Calculated properties

CCSD(T)//ωB97X-D3(BJ) run on gas-phase formation of TiCl2I2 and HCl from TiCl3I and HI by protonolysis (remark: the same calculation in ωB97M-V missed its lab check on transition metals' reaction enthalpies) finished: reaction enthalpy at 298 K = 3.2 kJ/mol
CCSD(T)//ωB97X-D3(BJ) run on gas-phase protolysis TiHCpCl2 + H2 → TiH2CpCl + HCl (remark: the same calculation in ωB97M-V missed its lab check on transition metals' reaction enthalpies) finished: reaction enthalpy at 298 K = 184.6 kJ/mol
CCSD(T)//ωB97X-D3(BJ) run on gas-phase formation of Ti(CH3S)Br3 and HBr from TiBr4 and CH3SH by protonolysis (remark: the same calculation in ωB97M-V missed its lab check on transition metals' reaction enthalpies) finished: reaction enthalpy at 298 K = 42.0 kJ/mol
PW6B95-D3(BJ)//ωB97X-D3(BJ) run on the gas-phase protolysis MoO2F2 + HN(CH3)2 → MoO2(N(CH3)2)F + HF (remark: the same calculation in ωB97M-V missed its lab check on transition metals' reaction enthalpies) finished: reaction enthalpy at 298 K = 12.5 kJ/mol